DFT results

With PBEsol, we obtain for InYO3 in No. 156 (remark: doubtful) a hole effective mass (harmonic mean over directions) of 0.957 mₑ.
Calculations on K2SeBr6 in No. 225 (under uniaxial strain of +1% in the [110] direction) with LDA (remark: doubtful) yield a hole effective mass (harmonic mean over directions) of 0.821 mₑ.
With r2SCAN, we obtain for K2HF in P4/mmm (+2% biaxial strain in the (110) plane) a hole effective mass (harmonic mean over directions) of 1.347 mₑ, a strain energy of 2.652 meV/atom and an average in-plane normal stress (+ tensile, − compressive) of 1.000 GPa.
With RPBE, we obtain for InSc2BN4 in No. 8 (under biaxial strain of -1.5% in the (010) plane) (remark: doubtful: it relaxed to a cell whose proportions differ from the given one's by over 8%) a hole effective mass (harmonic mean over directions) of 1.113 mₑ, a strain energy of 1.860 meV/atom and an average in-plane normal stress (+ tensile, − compressive) of -1.150 GPa.
With GLLB-SC, we obtain for Zn2STe in R3m (-1.6% biaxial strain in the (0001) plane) a hole effective mass (harmonic mean over directions) of 0.252 mₑ.
Calculations on AuAsO2 in R-3m with PBE (remark: doubtful) yield a hole effective mass (harmonic mean over directions) of 1.348 mₑ.
With vdW-DF-C09, we obtain for SnSi3O8 in No. 160 a hole effective mass (harmonic mean over directions) of 2.029 mₑ.
Calculations on K2Ag2SeTe in No. 99 with PBE yield a hole effective mass (harmonic mean over directions) of 0.322 mₑ.
Calculations on CaSrTi2O6 in No. 25 (under biaxial strain of -1.5% in the (001) plane) with r2SCAN (remark: doubtful) yield a hole effective mass (harmonic mean over directions) of 1.282 mₑ.
With rev-vdW-DF2, we obtain for H2O in No. 102 (under uniaxial strain of +1.2% in the [001] direction) a hole effective mass (harmonic mean over directions) of 2.347 mₑ, a strain energy of 0.019 meV/atom and a uniaxial tensile stress (negative in compression) of 0.274 GPa.
With PBE+D3(BJ), we obtain for trigonal Se in No. 154 (under +2.25% shear between [1-100] and [0001]) a hole effective mass (harmonic mean over directions) of 0.208 mₑ, a strain energy of 1.449 meV/atom and a shearing stress (τ) of 0.840 GPa. In the lab, unstrained Se (trigonal, P3121) shows a hole mass of 1.4 m_e (density-of-states).
With PBEsol, we obtain for GaAl2N3 in No. 156 (under uniaxial strain of +2% in the [0001] direction) (remark: doubtful) a hole effective mass (harmonic mean over directions) of 0.559 mₑ.
With LDA, we obtain for CuAlF2Cl2 in No. 99 (remark: doubtful) a hole effective mass (harmonic mean over directions) of 2.917 mₑ.
Calculations on thenardite (Na2SO4) in No. 70 with PBE (remark: doubtful) yield a hole effective mass (harmonic mean over directions) of 4.211 mₑ.
With PBEsol, we obtain for HfSiC2 in No. 186 a hole effective mass (harmonic mean over directions) of 0.387 mₑ.
With LDA, we obtain for AgTaO3 in No. 221 a hole effective mass (harmonic mean over directions) of 1.619 mₑ.